With PW6B95-D3(BJ)//ωB97X-D3(BJ), we obtain for the gas-phase abstraction Ti(CH3)2Cp2 + CH3 → Ti(CH2)(CH3)Cp2 + CH4 (remark: the same calculation in ωB97M-V missed its lab check on transition metals' reaction enthalpies) a reaction enthalpy at 298 K of -39.7 kJ/mol. Calculations on the gas-phase oxidative addition Ir(EtCp)(CO) + CH4 → IrH(EtCp)(CH3)(CO) with r2SCAN-D4//ωB97X-D3(BJ) (remark: the same calculation in ωB97M-V missed its lab check on transition metals' reaction enthalpies; strong spin-orbit coupling is left out) yield a reaction enthalpy at 298 K of -154.1 kJ/mol. Calculations on the protonolysis reaction NbF₅(g) + CH₃CH₂OH(g) → Nb(CH₃CH₂O)F₄(g) + HF(g) with PW6B95-D3(BJ)//ωB97X-D3(BJ) (remark: the same calculation in ωB97M-V missed its lab check on transition metals' reaction enthalpies) yield a reaction enthalpy at 298 K of -2.7 kJ/mol. Calculations on the protonolysis reaction Ni(OH)Cl(g) + H₂O(g) → Ni(OH)₂(g) + HCl(g) with ωB97M-V//ωB97X-D3(BJ) (remark: this method missed its lab check on transition metals' reaction enthalpies) yield a reaction enthalpy at 298 K of 73.6 kJ/mol, a Gibbs energy of reaction at 100 °C and 1 bar of 78.2 kJ/mol, a Gibbs energy of reaction at 200 °C and 1 bar of 79.2 kJ/mol, a Gibbs energy of reaction at 300 °C and 1 bar of 80.1 kJ/mol and a Gibbs energy of reaction at 400 °C and 1 bar of 80.8 kJ/mol. With PW6B95-D3(BJ)//ωB97X-D3(BJ), we obtain for the abstraction reaction O + Pt(acac)2 → OH + Pt(CH₃C(O)CHC(CH₂)O)(acac) (gas phase) (acac: acetylacetonate) (remark: the same calculation in ωB97M-V missed its lab check on transition metals' reaction enthalpies) a reaction enthalpy at 298 K of -39.4 kJ/mol. Calculations on the gas-phase protolysis ScCp2Cl + HI → ScCpClI + CpH with r2SCAN-D4//ωB97X-D3(BJ) (remark: the same calculation in ωB97M-V missed its lab check on transition metals' reaction enthalpies) yield a reaction enthalpy at 298 K of 6.8 kJ/mol. With r2SCAN-D4//ωB97X-D3(BJ), we obtain for the protonolysis reaction Al(C₂H₅)₂(OH)(g) + H₂O(g) → Al(C₂H₅)(OH)₂(g) + C₂H₆(g) a reaction enthalpy at 298 K of -154.0 kJ/mol. Calculations on the protonolysis reaction Nb(CH₃O)₂Cl₃(g) + CH₃OH(g) → Nb(CH₃O)₃Cl₂(g) + HCl(g) with r2SCAN-D4//ωB97X-D3(BJ) (remark: the same calculation in ωB97M-V missed its lab check on transition metals' reaction enthalpies) yield a reaction enthalpy at 298 K of -6.8 kJ/mol.